Computed values

An interstitial Ti atom (Ti_{i}) in c-Si (charge +2, spin 1, about C3v symmetry, nucleus: Si with 4 Si at 2.34 to 2.42 Å and 1 Ti at 2.51 Å, 2.51 Å from the atom with the most spin) was studied in PBEsol on HSE06 geometries (remark: the isotropic part lacks core polarization), where its isotropic hyperfine interaction with the ²⁹Si nucleus equals 3.41 MHz and its axial component b of the ²⁹Si hyperfine tensor (A∥ = a + 2b) equals 0.52 MHz.

Within DD-PBE0 on HSE06 geometries, a complex of a B-for-Si substitution and an O-for-C substitution (B_{Si}–O_{C}) in 4H-SiC (4H polytype, charge 0, spin 1/2, on the hexagonal site of C and the quasi-cubic site of Si, about Cs symmetry, nucleus: Si with 4 C at 1.88 to 1.90 Å, 2.64 Å from the atom with the most spin, mean of 2 alike) (remark: the isotropic part lacks core polarization) is found to have an isotropic hyperfine interaction with the ²⁹Si nucleus of -40.2 MHz and an axial component b of the ²⁹Si hyperfine tensor (A∥ = a + 2b) of -1.59 MHz.